Computed values

Crystal & Space group & System & Method & Magnetic moment [μB per atom] \\
\hline
(101)-oriented BaMn$_2$P$_2$ surface & I4/mmm & 3.6 Å thick film & r2SCAN & 1.42 \\
Fe$_2$Ni & - & (10-10) film, parent-cubic {211} orientation, thickness of about 10 Å, with replacement of the outermost iron by manganese & PW91 & 2.26 \\
VSnSe4 & C2/m & sheet, 1 layer & PBE+D3(BJ) & 0.17 \\
MgFe$_2$O$_3$ & - & (001) film, approximately 13 Å thick & WC & 1.32 \\